Simulation summary

Mg2P2Rh5Si (P4/mbm); DFT (r2SCAN); density of states at the Fermi energy 0.30 per eV per atom
Ga2LaMg2Pd2 (R-3m); DFT (r2SCAN); spectral width of the indefinite-permittivity range 0.00 eV; mean ε2 over 800–2500 nm (interband only, no Drude term) 35
BaNiIn2 (Cmcm); DFT (r2SCAN); absorption cross section per particle volume (C_abs/V) for a small sphere immersed in water, 400 to 700 nm 21 μm²/μm³; absorption cross section per particle volume (C_abs/V) for a small sphere immersed in water, 700 to 1350 nm 7.8 μm²/μm³
La2YCu2Ga2 (R-3m); DFT (r2SCAN); real part of the relative permittivity at 633 nm -8.3; imaginary dielectric function ε2(633 nm) 21